Calculated properties

formula  symmetry  system  functional  result
Ag2Cu2O3  I41/amd, tetragonal  -  r²SCAN  E_f -0.5 eV atom⁻¹
Si with 35% Ge, doped with 10^20 cm⁻³ Ga, grown at 700 °C  -  -  VASP (PBEsol with hybrid band edges)  log₁₀ of the hole density in cm⁻³ 20.00; log10 of the compensating charge density in cm⁻³ 15.54; log10 of the solid solubility limit in atoms/cm³ 19.61; μ − μ_sat 0.166 eV
La3SbAs2  P4/nmm, tetragonal  -  r2SCAN+rVV10  E_f -1.7 eV atom⁻¹
Np2N2Se  P-3m1, trigonal  -  r²SCAN  E_f -1.8 eV atom⁻¹
SbAsSe3  P21/c  -  HSE06  calculated Eg (direct) 1.82 eV
ThGe2  P6/mmm  (10-10) surface  r2SCAN+rVV10  work function Φ 4.3 eV
CsCl-type YCu  -  (110)-oriented surface  PBE  surface energy σ 1.1 J m⁻²
Sr3NiCu2  C2/m, monoclinic  (001)-oriented surface  PET-MAD, on a structure that it relaxed and DFT didn't  H adsorption energy from a machine-learned potential (structure relaxed with the same potential) -0.54 eV; N adsorption energy from a machine-learned potential (structure relaxed with the same potential) -0.63 eV; difference in adsorption energies Ead(H) − Ead(N) predicted by an ML potential on its own relaxed structures 0.09 eV